Simulation summary

Compound	Symmetry	Case	Functional	Remark	Result
GaInO7Zn4	P63/mmc	+3% uniaxial strain along [1-100]	DFT-r2SCAN	-	energy relative to the unstrained cell 4.873 meV/atom; uniaxial stress, positive in tension 4.513 GPa
Ba2Ga3Si	P-6m2	-	DFT-PBEsol	-	elastic constant C33 77.83 GPa; elastic constant C44 33.35 GPa; Drude plasma energy (mean over directions) 3.220 eV; Drude plasma energy (in the basal plane) 3.848 eV; resistivity times mean free path, ρλ (mean over directions) 22.17 10⁻¹⁶ Ω m²; resistivity times mean free path, ρλ (in the basal plane) 15.65 10⁻¹⁶ Ω m²
HfRh2Sb2Zr	R3m	-	evGW0@r2SCAN	-	calculated smallest direct gap 2.017 eV
PbS3Sr2	P-3m1	-	DFT-r2SCAN	-	formation energy -1.88 eV per atom
AuNTi3	Pm-3m	+3% biaxial strain in the (001) plane	DFT-r2SCAN	-	density of states within about 0.2 eV of the Fermi level 0.570 states/eV per atom; spin polarisation near the Fermi level 42.17 %; largest spin moment on one atom 0.320 μB; energy relative to the unstrained cell 20.38 meV/atom; mean in-plane stress, positive in tension 8.815 GPa
BMg3N3	P4/mmm	+3% biaxial strain in the (001) plane, other dimensions held	TPSS	-	energy relative to the unstrained cell 15.93 meV/atom; mean in-plane stress, positive in tension 7.451 GPa
Al3GaIn2Sb6	P31m	-	DSH	-	calculated smallest direct gap 1.195 eV
CaO2	C2/c	-4.5% biaxial strain in the (001) plane	DFT-r2SCAN	-	energy relative to the unstrained cell 36.28 meV/atom; mean in-plane stress, positive in tension -10.65 GPa
PtNi3O6	R3	+3% biaxial strain in the (0001) plane, other dimensions held	DFT-PBEsol	without LO-TO splitting	highest zone-center phonon frequency 547 cm⁻¹
LaNbO6PbZn	R3	-	DFT-r2SCAN	without LO-TO splitting	highest zone-center phonon frequency 758 cm⁻¹
Cu4Ag4Ge	I4/mmm	-	optB88-vdW	doubtful: it includes the strain energy of another functional's geometry	formation energy 0.12 eV per atom
InAlWO6	P-31c	-	DFT-PBEsol	-	static dielectric constant 22.9